Computed values

- Bi3Sr2 in Immm, on the lattice of Ba2Bi3: DFT-PBEsol (remark: without LO-TO splitting) highest phonon wavenumber at q = 0 (without LO–TO splitting) 106 cm-1
- PtCu in P4/nmm: PET-OMat-S (machine-learned potential) V/N 13.7 Å3/atom
- Cu2AlBSe4 in I-4: DFT-HSE06 effective mass of electrons 0.24 m_e
- Nb2Zr in Cmcm: PET-MAD-S 1.6 (machine-learned potential) enthalpy of formation 0.07 eV atom⁻¹
- GaN, -1.2% uniaxial strain along [1-100]: DFT-PBEsol strain energy per atom 1.504 meV atom⁻¹, uniaxial stress σ (positive in tension) -3.485 GPa
- tetragonal MnN, -1.5% uniaxial strain along [110]: MACE-MPA-0 (machine-learned potential) largest normal-mode wavenumber at the simulation cell's Brillouin-zone center 339.4 cm-1, strain energy per atom 0.982 meV atom⁻¹, uniaxial stress σ (positive in tension) -2.366 GPa
- Sc2Sr3O7 in I4/mmm: DFT-r2SCAN V/N 14.5 Å3/atom
- ZrGe in Fm-3m: MS2 V/N 20.0 Å3/atom
- AgRbF2 in R-3m: PET-MAD-S 1.6+D3(BJ) (machine-learned potential) second-order elastic constant C11 15.89 GPa, second-order elastic constant C12 16.44 GPa, second-order elastic constant C13 28.29 GPa, second-order elastic constant C33 83.79 GPa, second-order elastic constant C44 -1.83 GPa
- Al2Zr3Sc in P-4m2: DFT-r2SCAN ρph(300 K) in the ab plane 50.25 μΩ·cm, e-ph resistivity at 300 K (I ∥ c) 75.00 μΩ·cm, λ 0.414, average distance an electron travels between collisions at 300 K 3.956 nm
- CaMg3 in Fm-3m, on the lattice of Mg3La: DFT (LDA) (remark: doubtful: the k-mesh, or the interpolation on it, may be too coarse) density of states N(E) averaged over approximately EF ± 0.2 eV 0.598 states/eV per atom, average vF 6.106 10⁵ m/s
- Ag4EuSb2 in R-3m: MACE-MPA-0 (machine-learned potential) enthalpy of formation -0.32 eV atom⁻¹